Computed values

r2SCAN predicts that orthorhombic Mo2RuCuAl8 in Pmm2, #25 (+2% biaxial strain in the (001) plane, other dimensions held) has a mean nearest-neighbour (NN) spacing of 2.597 Å, a minimum first-shell distance around Ru of 2.499 Å and a d_max from Ru to its first coordination shell of 2.837 Å.